First-principles data

Compound	Case	Theory	Remark	Piezoelectric coefficient e33 [C m⁻²]	Piezoelectric coefficient e31 [C m⁻²]	Piezoelectric coefficient e15 [C m⁻²]	Clamped-film piezoelectric coefficient e31,f [C m⁻²]
wurtzite polymorph of AlN with As substituting for 4.17 of every 100 anions	fully relaxed Al48N46As2 supercell, single-domain	DFT-LDA	not checked against measurements	1.55	-0.57	-0.34	-1.01